When SnSi4C5 (P3m1) is calculated with SevenNet-l3i5 (machine-learned potential), the bulk modulus B0 is 204 GPa.